- WCoGe (No. 189), ε_biax = -2% in the (10-10) plane: DFT-PBEsol net moment 0.0 μB per atom
- CdSiSe2 (No. 187): rSCAN (remark: doubtful: it includes the strain energy of another functional's geometry) energy of formation -0.1 eV per atom
- PbTaO3 (No. 221): optB88-vdW (remark: without LO-TO splitting) top optical phonon 542 cm⁻¹
- BaCdPF (No. 129), ε_biax = +1.5% in the (001) plane: HSE06@PBE computed band gap 1.7 eV
- MnNiCl4 (No. 125): DFT-PBEsol density 3.710 g/cm³, mean distance to the nearest neighbour 2.303 Å, lattice constant a 6.246 Å, lattice constant c 5.861 Å, mean distance from the Cl site to its first shell of neighbours 2.228 Å
- PbSnNb2O6 (No. 123): vdW-DF-C09 energy of formation -2.2 eV per atom
- La2Se2HI (No. 25), ε_biax = +1% in the (100) plane: DFT-PBEsol volume 27 Å³ per atom
- CuAu-ordered Ga2AsSb: optB88-vdW lowest optical phonon at the zone centre (negative if imaginary) 59.46 cm⁻¹